Calculated properties

Task: estimate the r²SCAN result for the γ-line for a rigid shift of 1/2[110] on the (001) plane of beryllium selenide (BeSe) (F-43m) (cut between adjacent atomic planes with a spacing of 1.29 Å) (remark: not checked against measurements).
Answer: unstable stacking-fault energy, also relaxed sideways 2700 mJ/m² and fraction of the full slip at which the generalized stacking fault energy peaks, also relaxed laterally 0.5

Q: What does r²SCAN give for the γ-line for a rigid shift of 1/2[1-10] on the (111) plane of zinc telluride (ZnTe) (F-43m) (shuffle set, 3% compressive strain normal to the slip plane, including work against the constant normal stress) (remark: not checked against measurements)?
A: The unstable stacking fault energy γ_usf with relaxation only normal to the slip plane is 791 mJ/m², the fraction of the full slip at which the generalized stacking fault energy peaks, relaxed only along the normal is 0.5 and the peak restoring shear stress from the GSFE curve, normal-only relaxation is 6.25 GPa.

Q: What does RPBE on r2SCAN geometries give for the γ-line for a rigid shift of 1/2[1-11] on the (110) plane of molybdenum disilicide (MoSi2) (I4/mmm) (2.33 Å between the planes across the cut, 3% out-of-plane tensile strain, constant-stress enthalpy including the work term of the normal load) (remark: not checked against measurements)?
A: The unstable stacking-fault energy, also relaxed sideways is 1680 mJ/m².

Task: estimate the LDA on r2SCAN geometries result for glide by [001] on the (110) slip plane of ruthenium aluminide (RuAl) (Pm-3m) (2% in-plane biaxial compression) (remark: not checked against measurements).
Answer: unstable stacking fault energy γ_usf with relaxation only normal to the slip plane 1154 mJ/m²

Task: estimate the r²SCAN result for glide by [010] on the (201) slip plane of copper germanide (Cu3Ge) (Pmmn) (slip between neighbouring atomic layers 1.47 Å apart, cell setting with b < c < a) (remark: not checked against measurements).
Answer: unstable stacking fault energy γ_usf with relaxation only normal to the slip plane 1174 mJ/m², fraction of the full slip at which the generalized stacking fault energy peaks, relaxed only along the normal 0.5 and peak restoring shear stress from the GSFE curve, normal-only relaxation 10.32 GPa

Q: What does LDA on r2SCAN geometries give for the γ-line for a rigid shift of 1/3[-12-10] on the (10-10) plane of zinc(II) oxide (ZnO) (P6_3mc) (1.89 Å between the planes across the cut, 3% out-of-plane tensile strain, constant-stress enthalpy including the work term of the normal load) (remark: not checked against measurements)?
A: The unstable stacking fault energy γ_usf with relaxation only normal to the slip plane is 1155 mJ/m².

Task: estimate the LDA on r2SCAN geometries result for glide by [100] on the (001) slip plane of rhodium silicide (RhSi) (P2_13) (cut between adjacent atomic planes with a spacing of 1.43 Å) (remark: not checked against measurements).
Answer: unstable stacking fault energy γ_usf with relaxation only normal to the slip plane 1883 mJ/m²

Q: What does PBEsol on r2SCAN geometries give for the γ-line for a rigid shift of 1/2[1-10] on the (111) plane of aluminium phosphide (AlP) (F-43m) (glide-set plane) (remark: not checked against measurements)?
A: The unstable stacking fault energy γ_usf with relaxation only normal to the slip plane is 4144 mJ/m².

Task: estimate the LDA on r2SCAN geometries result for the γ-line for a rigid shift of 1/2[1-10] on the (111) plane of gallium(III) phosphide (GaP) (F-43m) (on the shuffle plane, electron density n_e = 10×10²⁰ /cm³ (free carriers)) (remark: not checked against measurements).
Answer: unstable stacking fault energy γ_usf with relaxation only normal to the slip plane 1114 mJ/m²

Q: What does PBEsol on r2SCAN geometries give for slip by 1/2[1-10] on (111) in BN (F-43m) (in the shuffle set, with 10×10²⁰ free electrons per cm³) (remark: not checked against measurements)?
A: The unstable stacking-fault energy, also relaxed sideways is 6119 mJ/m².

Q: What does LDA on r2SCAN geometries give for slip by 1/2[1-10] on (111) in C (Fd-3m) (in the shuffle set, with 2×10²⁰ free holes per cm³) (remark: not checked against measurements)?
A: The unstable stacking fault energy γ_usf with relaxation only normal to the slip plane is 9986 mJ/m².

Q: What does LDA on r2SCAN geometries give for slip by 1/2[1-10] on (111) in CoSi2 (Fm-3m) (between atomic planes 1.52 Å apart, under 3% tensile strain along the plane's normal, counting the work against that constant stress) (remark: not checked against measurements)?
A: The unstable stacking fault energy γ_usf with relaxation only normal to the slip plane is 1762 mJ/m².